Computed values

PBEsol run on LiIrBi2O6 (space group R3), Sb substituting for Bi (site 2 of 2), 1 in 6 finished: DOS within ~0.4 eV of EF = 0.432 states/eV per atom
HISS run on Ge₂ZrF₈ (space group C2/m, monoclinic), 2D sheet, 1-layer slab finished: CBM depth below vacuum = 1.6 eV
HISS run on In₇Y (space group Fm3̄m, cubic), Ga_In (next to 12 In), site fraction 1/28 finished: DOS within ~0.4 eV of EF = 0.403 states/eV per atom
HISS run on CuIr₂O₆ (space group P4₂/mnm, tetragonal), (100)-oriented surface, 8.9 Å thick film finished: computed electronic band gap = 0.0 eV
MACE-MPA-0+D3(BJ) (machine-learned potential) run on HfPt4S4Se6 (space group Cm) finished: arithmetic mean of the Voigt and Reuss shear moduli = 19.51 GPa, Young's modulus E in the Hill approximation = 51.98 GPa, Poisson's ratio (Voigt–Reuss–Hill average) = 0.332
r²SCAN run on LaCuGa (space group P31m) finished: DOS within ~0.4 eV of EF = 0.538 states/eV per atom
r²SCAN run on InAuPdY (space group F4̄3m, cubic), Y_In×, 32-atom cell, μi = μi(pure element) finished: formation energy E_f = -0.3 eV
HSE06 run on Mg4ZnSTe2Se2 (space group P1) finished: computed electronic band gap = 3.1 eV
HSE06 run on Ni₅PdFe₆ (space group Cmmm, orthorhombic), V_Fe× (next to 4 Fe, 6 Ni and 2 Pd), supercell of 36 atoms finished: DOS within ~0.4 eV of EF = 0.348 states/eV per atom, spin polarization near the Fermi level = -38.10 %, maximum local spin moment = 3.429 μ_B
PBEsol run on AuYSi, (001) thin film, film thickness ~12 Å, plane indexed on the ordered lattice, La replacing the outermost Y atoms finished: DOS within ~0.2 eV of EF = 0.589 states/eV per atom
PBEsol run on Hg₃CdS₂Te₂ (space group Amm2, orthorhombic) finished: formation enthalpy = -0.2 eV/atom
HSE06 run on Ca5Si2Bi (space group Fmmm), neutral Ca vacancy (9-fold site), 32-atom cell finished: DOS within ~0.4 eV of EF = 0.193 states/eV per atom